PBEsol ΔSCF on r2SCAN+rVV10 geometries predicts that a surface Al atom (bonded to 3 O, and to As of the adsorbate; 0.2 Å above the adsorbate-free surface's top heavy atom) beside intact adsorbed AsH3 on bare (0001) surface of α-Al2O3 (θ = 0.73 nm⁻²) (remark: its lab check passed, but had no case like this) has an aluminum 2p3/2 core-electron binding energy shift (ΔCEBE) from the same level in the substrate of -0.07 eV.
RPBE ΔSCF on r2SCAN+rVV10 geometries gives a surface Al atom (bonded to 6 Ni and 4 Al, and to I of the adsorbate; 0.1 Å below the adsorbate-free surface's top heavy atom; one of 4 alike) beside reacted SiI4 (split into Si (on Al and Ni) and 4 × I (on Al and Ni)) on clean NiAl(110) surface (θ = 1.08 nm⁻²) (remark: its lab check passed, but had no case like this; other products may be lower) an aluminum 2p3/2 core-electron binding energy shift (ΔCEBE) from the same level in the substrate of 0.26 eV.
r2SCAN ΔSCF on r2SCAN+rVV10 geometries gives a surface Al atom (bonded to 3 N, and to Cl of the adsorbate; 0.1 Å below the adsorbate-free surface's top heavy atom) beside reacted SiH2Cl2 (split into ClH2Si (on Al and N) and Cl (on Al)) on clean AlN(10-10) surface (θ = 1.08 nm⁻²) (remark: its lab check passed, but had no case like this; other products may be lower) an aluminum 2p3/2 core-electron binding energy shift (ΔCEBE) from the same level in the substrate of 0.47 eV, an initial-state part of BE(Al 2p3/2) − BE(substrate Al 2p3/2) of 0.32 eV and a final-state component of the Al 2p3/2 CLS (referenced to the substrate line) of 0.15 eV.
r2SCAN ΔSCF on r2SCAN+rVV10 geometries predicts that a surface Al atom (bonded to 6 Ru and Al, and to 2 F of the adsorbate; 0.2 Å above the adsorbate-free surface's top heavy atom) beside reacted WF6 (split into F4W (on Al and Ru) and 2 × F (on Al and Ru)) on clean RuAl(110) surface (θ = 1.00 nm⁻²) (remark: its lab check passed, but had no case like this; other products may be lower) has an aluminum 2p3/2 core-electron binding energy shift (ΔCEBE) from the same level in the substrate of 1.37 eV, an initial-state part of BE(Al 2p3/2) − BE(substrate Al 2p3/2) of 1.20 eV and a final-state component of the Al 2p3/2 CLS (referenced to the substrate line) of 0.17 eV.
HSE06 ΔSCF on r2SCAN+rVV10 geometries gives an Al atom (bonded to 3 C, and to N of the surface) of intact adsorbed AlEt3 on β-Si3N4 (0001) with surface densities of 6.0 nm⁻² for NH2 and 6.0 nm⁻² for NH (θ = 0.67 nm⁻²) (remark: not checked against measurements) a ΔE_B(Al 2p3/2) vs. gas-phase Al(C2H5)3 (Al bonded to 3 C) of -3.18 eV.